DFT results

According to PBE0, C on O's site next to In on Hf's site in monoclinic HfO2 [P21/c] (remark: the host may rearrange around C_O–In_Hf(+2)) has a metastable charge-state transition level (+/2+) referenced to the VBM of 3.53 eV. At the hybrid DFT (HSE06) level, N on C's site next to interstitial H in 4H-SiC [P63mc] shows a metastable charge-state transition level (+/2+) referenced to the VBM of 1.89 eV, a metastable charge-state transition level (+/2+) under the CBM of 1.25 eV, a metastable charge-state transition level (0/+) referenced to the VBM of 0.47 eV and a metastable charge-state transition level (0/+) under the CBM of 2.67 eV. At the DFT (r2SCAN) level, the $\mathrm{V_{Sc}}$-$\mathrm{Mg_{Sc}}$ associate in cubic O$_{3}$Sc$_{2}$ [Ia$\bar{3}$, No. 206] (remark: Mg_Sc–v_Sc(-4) may not be converged) shows a metastable charge-state transition level (4-/3-) referenced to the VBM of 1.36 eV. At the DFT (r2SCAN) level, Y on Zr's site next to interstitial H in ZrSiO4 [I41/amd] shows a metastable charge-state transition level (-/0) referenced to the VBM of 5.25 eV and a metastable charge-state transition level (2-/-) referenced to the VBM of 3.14 eV.